{"compound": "TiN (100), bare", "system": "dicobalt hexacarbonyl tert-butylacetylene adsorbed on a full inhibitor layer of butanethiol (bound by BuSH → C4H9S* + ½ H2; 5.6 per nm²), less one molecule per cell,, simulation cell cross-section 1.78 nm²", "method": "rev-vdW-DF2//r2SCAN+rVV10", "remark": "not checked against measurements; its electronic state is in doubt; the reference layer relaxed to a lower form", "molecular adsorption energy, E(surface + molecule) − E(surface) − E(molecule) [eV]": -0.48}
{"compound": "bare W(110)", "system": "WOCl4 adsorbed on a full inhibitor layer of aniline (bound by aniline → C6H6N* + ½ H2; 2.7 per nm²), less one molecule per cell,, 1.48 nm² cell", "method": "r2SCAN+rVV10", "remark": "not checked against measurements", "molecular adsorption energy, E(surface + molecule) − E(surface) − E(molecule) [eV]": -5.06}
{"compound": "bare Ru(0001)", "system": "bis(diethylamino)silane adsorbed on a full inhibitor layer of butanethiol (bound by BuSH → C4H9S* + ½ H2; 5.7 per nm²), less one molecule per cell,, 1.57 nm² cell", "method": "r2SCAN+rVV10", "remark": "not checked against measurements", "molecular adsorption energy, E(surface + molecule) − E(surface) − E(molecule) [eV]": -0.63}
{"compound": "amorphous SiO₂ with 4.1 OH/nm²", "system": "tris(methylcyclopentadienyl)yttrium adsorbed, simulation cell cross-section 1.45 nm²", "method": "HSE06-D3(BJ)//r2SCAN+rVV10", "remark": "not checked against measurements; one patch of a glass that a learned potential made; the slab has a lower form", "molecular adsorption energy, E(surface + molecule) − E(surface) − E(molecule) [eV]": -1.43}